Simulation summary

r2SCAN+rVV10 run on Cs3AuHCl (P2_1/m, monoclinic) finished: Vzz at the H nucleus = -0.027 ×10²¹ V/m², ηQ(H) = 0.87, magnitude of e²qQ/h at the H site = 0.0019 MHz, highest ν_NQR(H) = 0.0018 MHz, Vzz at the Cl nucleus = 0.16 ×10²¹ V/m², ηQ(Cl) = 0.42
r2SCAN run on NbMo6Cr (Amm2) finished: Vzz at the Nb nucleus = -0.58 ×10²¹ V/m², ηQ(Nb) = 0.16, magnitude of e²qQ/h at the Nb site = 4.46 MHz, highest ν_NQR(Nb) = 0.741 MHz, Vzz at the Cr nucleus = -0.07 ×10²¹ V/m², ηQ(Cr) = 0.35
r2SCAN run on VFe4Ir15 (P4/mmm, tetragonal) finished: Vzz at the V nucleus = -0.27 ×10²¹ V/m², ηQ(V) = 0.82, magnitude of e²qQ/h at the V site = 0.341 MHz, highest ν_NQR(V) = 0.068 MHz
r2SCAN run on HfMnAs (Pnma, orthorhombic) finished: Vzz at the Hf nucleus = -4.85 ×10²¹ V/m², ηQ(Hf) = 0.25, magnitude of e²qQ/h at the Hf site = 395 MHz, highest ν_NQR(Hf) = 84.1 MHz, Vzz at the Mn nucleus = 2.25 ×10²¹ V/m², ηQ(Mn) = 0.67
r2SCAN+rVV10 run on NaTlHfCl6 (P-31c, trigonal) finished: Vzz at the Na nucleus = 0.21 ×10²¹ V/m², ηQ(Na) = 0.00, magnitude of e²qQ/h at the Na site = 0.533 MHz, highest ν_NQR(Na) = 0.267 MHz, Vzz at the Tl nucleus = -0.079 ×10²¹ V/m², ηQ(Tl) = 0.00
r2SCAN run on TaPd8Al2 (C2/m, monoclinic) finished: Vzz at the Ta nucleus = -6.02 ×10²¹ V/m², ηQ(Ta) = 0.54, magnitude of e²qQ/h at the Ta site = 462 MHz, highest ν_NQR(Ta) = 95.9 MHz, Vzz at the Al nucleus = 1.20 ×10²¹ V/m², ηQ(Al) = 0.81
r2SCAN run on U3Cu3Sn4 (I-43d, cubic) finished: Vzz at the Cu nucleus = -0.69 ×10²¹ V/m², ηQ(Cu) = 0.52, magnitude of e²qQ/h at the Cu site = 3.65 MHz, highest ν_NQR(Cu) = 1.91 MHz, Vzz at the Sn nucleus = 2.94 ×10²¹ V/m², ηQ(Sn) = 0.59
r2SCAN run on Y4Rh (I4_1/amd, tetragonal) finished: Vzz at the Y nucleus = -3.38 ×10²¹ V/m², ηQ(Y) = 0.86, Vzz at the Rh nucleus = -25.7 ×10²¹ V/m², ηQ(Rh) = 0.00
r2SCAN run on Pt4Zn3In (I4/mmm, tetragonal) finished: Vzz at the In nucleus = -6.83 ×10²¹ V/m², ηQ(In) = 0.00, magnitude of e²qQ/h at the In site = 128 MHz, highest ν_NQR(In) = 21.3 MHz
r2SCAN run on Ba2CaBiO6 (R-3, rhombohedral) finished: Vzz at the O nucleus = 6.14 ×10²¹ V/m², ηQ(O) = 0.05, magnitude of e²qQ/h at the O site = 3.80 MHz, highest ν_NQR(O) = 1.14 MHz
r2SCAN+U run on β-KFeSiO4 finished: Vzz at the Si nucleus = 0.42 ×10²¹ V/m², ηQ(Si) = 0.00
r2SCAN+rVV10 run on PdSiTe4 (C2/m, monoclinic) finished: Vzz at the Pd nucleus = -1.75 ×10²¹ V/m², ηQ(Pd) = 0.47, magnitude of e²qQ/h at the Pd site = 28.0 MHz, highest ν_NQR(Pd) = 8.06 MHz, Vzz at the Si nucleus = -1.42 ×10²¹ V/m², ηQ(Si) = 0.14
r2SCAN run on Sc3FeAl3Sn2 (P-62m) finished: Vzz at the Sc nucleus = -1.19 ×10²¹ V/m², ηQ(Sc) = 0.61, magnitude of e²qQ/h at the Sc site = 6.35 MHz, highest ν_NQR(Sc) = 1.31 MHz, Vzz at the Fe nucleus = -0.56 ×10²¹ V/m², ηQ(Fe) = 0.14
r2SCAN run on TiMn3Ir2Al2 (P-4m2, tetragonal) finished: Vzz at the Ti nucleus = -0.56 ×10²¹ V/m², ηQ(Ti) = 0.00, magnitude of e²qQ/h at the Ti site = 3.33 MHz, highest ν_NQR(Ti) = 0.713 MHz
r2SCAN+rVV10 run on CsAgO (I4/mmm, tetragonal) finished: Vzz at the Cs nucleus = -10.6 ×10²¹ V/m², ηQ(Cs) = 0.87, magnitude of e²qQ/h at the Cs site = 0.882 MHz, highest ν_NQR(Cs) = 0.174 MHz, Vzz at the Ag nucleus = -23.4 ×10²¹ V/m², ηQ(Ag) = 0.15
r2SCAN run on Mg9AgIn2 (P4/mmm, tetragonal) finished: Vzz at the Ag nucleus = 0.27 ×10²¹ V/m², ηQ(Ag) = 0.00, Vzz at the In nucleus = 1.29 ×10²¹ V/m², ηQ(In) = 0.00, magnitude of e²qQ/h at the In site = 24.0 MHz, highest ν_NQR(In) = 4.00 MHz
r2SCAN run on WMoNiB2 (Imm2, orthorhombic) finished: Vzz at the Ni nucleus = 3.05 ×10²¹ V/m², ηQ(Ni) = 0.72, magnitude of e²qQ/h at the Ni site = 11.9 MHz, highest ν_NQR(Ni) = 6.47 MHz, Vzz at the B nucleus = 0.49 ×10²¹ V/m², ηQ(B) = 0.55
r2SCAN+U run on Sr2CoPdO5 (Cmc2_1, orthorhombic) finished: Vzz at the Co nucleus = -3.63 ×10²¹ V/m², ηQ(Co) = 0.96, magnitude of e²qQ/h at the Co site = 36.9 MHz, highest ν_NQR(Co) = 7.13 MHz
r2SCAN run on La2Pd3AuGa4 (P-4m2, tetragonal) finished: Vzz at the La nucleus = 4.04 ×10²¹ V/m², ηQ(La) = 0.24, magnitude of e²qQ/h at the La site = 20.1 MHz, highest ν_NQR(La) = 4.29 MHz
r2SCAN run on Y5Pd2As (I4/mcm) finished: Vzz at the As nucleus = 4.19 ×10²¹ V/m², ηQ(As) = 0.00, magnitude of e²qQ/h at the As site = 31.5 MHz, highest ν_NQR(As) = 15.7 MHz
r2SCAN+rVV10 run on ordered Mg0.125Cd0.875Te (F-43m, cubic) finished: Vzz at the Mg nucleus = 0.00 ×10²¹ V/m²
r2SCAN run on Sc2Mg3Zr2 (Cmmm) finished: Vzz at the Sc nucleus = -0.20 ×10²¹ V/m², ηQ(Sc) = 0.07, magnitude of e²qQ/h at the Sc site = 1.08 MHz, highest ν_NQR(Sc) = 0.232 MHz, Vzz at the Zr nucleus = 3.86 ×10²¹ V/m², ηQ(Zr) = 0.41
r2SCAN+rVV10 run on Ba2SbI (R-3m, rhombohedral) finished: Vzz at the Ba nucleus = 3.96 ×10²¹ V/m², ηQ(Ba) = 0.00, magnitude of e²qQ/h at the Ba site = 22.6 MHz, highest ν_NQR(Ba) = 11.3 MHz, Vzz at the Sb nucleus = 4.88 ×10²¹ V/m², ηQ(Sb) = 0.00
r2SCAN+U run on TlPuSn2Br8 (P-1) finished: Vzz at the Tl nucleus = -6.72 ×10²¹ V/m², ηQ(Tl) = 0.07, Vzz at the Sn nucleus = -11.2 ×10²¹ V/m², ηQ(Sn) = 0.19
r2SCAN+rVV10 run on Na2AcPuTe4 (P2/m) finished: Vzz at the Ac nucleus = 5.01 ×10²¹ V/m², ηQ(Ac) = 0.50
r2SCAN+rVV10 run on C6H6BBrO2 (bromophenylboronic acid) (P-1, triclinic) finished: Vzz at the B nucleus = 3.07 ×10²¹ V/m², ηQ(B) = 0.37, magnitude of e²qQ/h at the B site = 3.01 MHz, highest ν_NQR(B) = 1.54 MHz, Vzz at the Br nucleus = 71.8 ×10²¹ V/m², ηQ(Br) = 0.10
r2SCAN+U run on BaY2NiO5 (Immm, orthorhombic) finished: Vzz at the Ni nucleus = -13.1 ×10²¹ V/m², ηQ(Ni) = 0.04, magnitude of e²qQ/h at the Ni site = 51.2 MHz, highest ν_NQR(Ni) = 25.6 MHz
r2SCAN run on Zr2C (dizirconium carbide) (Pnma, orthorhombic) finished: Vzz at the C nucleus = 0.50 ×10²¹ V/m², ηQ(C) = 0.08
r2SCAN run on YFeB14 (Imma) finished: Vzz at the Y nucleus = 7.51 ×10²¹ V/m², ηQ(Y) = 0.74, Vzz at the Fe nucleus = 2.35 ×10²¹ V/m², ηQ(Fe) = 0.11
r2SCAN run on CaNiUS3 (Cmcm, orthorhombic) finished: Vzz at the Ca nucleus = 1.69 ×10²¹ V/m², ηQ(Ca) = 0.79, magnitude of e²qQ/h at the Ca site = 1.67 MHz, highest ν_NQR(Ca) = 0.334 MHz, Vzz at the Ni nucleus = -1.73 ×10²¹ V/m², ηQ(Ni) = 0.00
r2SCAN run on VNi4Pt3 (I4/mmm) finished: Vzz at the V nucleus = 1.48 ×10²¹ V/m², ηQ(V) = 0.00, magnitude of e²qQ/h at the V site = 1.86 MHz, highest ν_NQR(V) = 0.399 MHz, Vzz at the Ni nucleus = 1.33 ×10²¹ V/m², ηQ(Ni) = 0.92
r2SCAN run on SrCa2ZnO4 (Cmcm, orthorhombic) finished: Vzz at the Sr nucleus = 2.36 ×10²¹ V/m², ηQ(Sr) = 0.23, magnitude of e²qQ/h at the Sr site = 17.4 MHz, highest ν_NQR(Sr) = 2.89 MHz, Vzz at the Ca nucleus = 1.55 ×10²¹ V/m², ηQ(Ca) = 0.28